DFT results

r²SCAN predicts that monoclinic MnMoAs2 (space group P2_1/m, no. 11) has a maximum local moment m_max of 3.73 Bohr magnetons, a spontaneous magnetization of 0.00 T, a magnitude of the spin polarisation P at the Fermi energy of 0.00 % and an E(lowest non-FM order) − E(FM) of -86 meV per magnetic atom.
r2SCAN+rVV10 gives VSe5 (space group C2/m) a maximum local moment m_max of 1.03 Bohr magnetons, a spontaneous magnetization of 0.00 T and an E(lowest non-FM order) − E(FM) of -54 meV per magnetic atom.
r²SCAN predicts that hexagonal Ag2Pu (space group P6/mmm, no. 191) has a maximum local moment m_max of 5.24 Bohr magnetons, a spontaneous magnetization of 0.00 T, a magnitude of the spin polarisation P at the Fermi energy of 0.00 % and an E(lowest non-FM order) − E(FM) of -14 meV per magnetic atom.
r²SCAN gives tetragonal Be8NiGe3Si4P16 (space group I-4, no. 82) (remark: the magnetic order is undecided) a maximum local moment m_max of 0.61 Bohr magnetons and a spontaneous magnetization of 0.00 T.
r²SCAN predicts that cubic Ga6FeTb4Ge6 (space group Im-3m, no. 229) (remark: 4f moments left out) has a maximum local moment m_max of 2.37 Bohr magnetons, a spontaneous magnetization of 0.00 T, a magnitude of the spin polarisation P at the Fermi energy of 0.00 % and an E(lowest non-FM order) − E(FM) of -127 meV per magnetic atom.
r²SCAN gives monoclinic Zn7Cd8ReSi16P32 (space group C2, no. 5) a maximum local moment m_max of 0.30 Bohr magnetons, a spontaneous magnetization of 0.00 T and an E(lowest non-FM order) − E(FM) of -4 meV per magnetic atom.
r2SCAN+U gives triclinic Ti3Fe9O16 (space group P-1, no. 2) a maximum local moment m_max of 3.75 Bohr magnetons, a spontaneous magnetization of 0.08 T and an E(lowest non-FM order) − E(FM) of -76 meV per magnetic atom.
r²SCAN predicts that orthorhombic AlFeZr (space group Imma, no. 74) has a maximum local moment m_max of 2.45 Bohr magnetons, a spontaneous magnetization of 0.34 T, a magnitude of the spin polarisation P at the Fermi energy of 1 % and an E(lowest non-FM order) − E(FM) of 54 meV per magnetic atom.